First-principles data

Q: What does r2SCAN+rVV10//rev-vdW-DF2 give for the reaction Al(dmap)(CH3)* → Al(dmap)* + CH3* on Al/Cu-terminated η2-CuAl(001) (axes b < c < a) (dmap: 1-dimethylamino-2-propoxide) (remark: the same calculation in rev-vdW-DF2 missed its lab check; the barrier may be too low, as DFT didn't follow the whole path)?
A: The activation energy from the adsorbed reactant is 0.86 eV.

Task: estimate the RPBE//rev-vdW-DF2 result for the reaction CH3C(CH2)CH2* → tmm* + H* on Hf/N-terminated HfN(100) (tmm: trimethylenemethane).
Answer: activation energy from the adsorbed reactant 1.31 eV

Q: What does RPBE//rev-vdW-DF2 give for the MoSi2(110) surface step SiF3(a) → SiF2(a) + F(a) (tetragonal phase, Mo/Si-terminated)?
A: The activation energy from the adsorbed reactant is 0.82 eV.

Q: What does r2SCAN+rVV10//rev-vdW-DF2 give for the reaction MoCp(CO)2(NO)* → Mo(CO)2(NO)* + (Cp)* on Mo(321) precovered with 10.8 O per nm² (1.67 nm² cell) (remark: the same calculation in rev-vdW-DF2 missed its lab check on clean surfaces' barriers; the surface itself rearranges; the layer rearranges into a higher form than its reference, and a lower one may exist; only an estimate, as no saddle converged)?
A: The activation energy from the adsorbed reactant is 2.76 eV and the saddle-point energy with respect to the gaseous reactant is -0.88 eV.

Q: What does optB88-vdW//rev-vdW-DF2 give for AlClI2* → AlClI* + I* over the clean Al-terminated D023-ZrAl3(110) surface (remark: the same calculation in rev-vdW-DF2 missed its lab check; the saddle is mainly another motion than the bond's breaking)?
A: The activation energy from the adsorbed reactant is 0.02 eV and the saddle-point energy with respect to the gaseous reactant is -2.45 eV.

Q: What does optB88-vdW//rev-vdW-DF2 give for AlH(CH3)2* → Al(CH3)2* + H* on Al-terminated Al3Ta(110) with 17.2 Al/nm² preadsorbed (surface cell area 1.4 nm²) (remark: the same calculation in rev-vdW-DF2 missed its lab check on clean surfaces' barriers)?
A: The activation energy from the adsorbed reactant is 0.46 eV, the reverse activation energy relative to the separately adsorbed products is 0.30 eV, the saddle-point energy with respect to the gaseous reactant is -0.75 eV and the change in transition-state energy from the clean surface, with both energies relative to the gas is 0.45 eV.

Q: What does r2SCAN+rVV10//rev-vdW-DF2 give for the elementary step Si2Cl6* → SiCl2SiCl3* + Cl* on NiSi(111) (Ni/Si termination, CO precoverage 6.9 nm⁻²) (surface cell area 1.16 nm²) (remark: the same calculation in rev-vdW-DF2 missed its lab check on clean surfaces' barriers; the surface itself rearranges; the barrier may be too low, as DFT didn't follow the whole path)?
A: The activation energy from the adsorbed reactant is 1.62 eV and the saddle-point energy with respect to the gaseous reactant is 0.99 eV.

Q: What does RPBE//rev-vdW-DF2 give for the reaction Hf(CH3)Cp2* → HfCp2* + CH3* on Si-terminated HfSi(210) (axes b < c < a) (remark: the top lies below the separated reactants or products)?
A: The activation energy from the adsorbed reactant is 0.56 eV.

Task: estimate the optB88-vdW//rev-vdW-DF2 result for the reaction Mo(C6H6)* → Mo(cyclo[CCHCHCHCHCH])* + H* on Si-terminated Mo3Si(110) precovered with 17.7 Si per nm² (surface cell area 1.35 nm²) (remark: the same calculation in rev-vdW-DF2 missed its lab check on clean surfaces' barriers; the barrier may be far too high, as the path may not begin at the reactant's lowest pose; the surface itself rearranges; the search may have missed a lower arrangement of the layer; the barrier may be too low, as DFT didn't follow the whole path).
Answer: activation energy from the adsorbed reactant 1.66 eV

Q: What does rev-vdW-DF2 give for the reaction Ti(CH3CH(CH2)O)(CH3CH(CH3)O)3* → Ti(CH3CH(CH3)O)3* + CH3CH(CH2)O* on Si/Ti-terminated Ti5Si3(0001) (remark: this method missed its lab check; the program warned about an electronic state; the barrier may be too low, as DFT didn't follow the whole path)?
A: The activation energy from the adsorbed reactant is 0.27 eV.

Task: estimate the RPBE//rev-vdW-DF2 result for the reaction Ir(C2H4)2(acac)* → Ir(C2H4)(acac)* + C2H4* on Ir(111) precovered with 7.4 O per nm² (1.61 nm² cell, acac: acetylacetonate) (remark: the reactant is unbound in this method, so this means little).
Answer: activation energy from the adsorbed reactant 0.76 eV

Task: estimate the RPBE//rev-vdW-DF2 result for the surface reaction cyclo[CCHCHCHCH](ads) → cyclo[CCCHCHCH](ads) + H(ads) on Rh(100).
Answer: activation energy from the adsorbed reactant 0.61 eV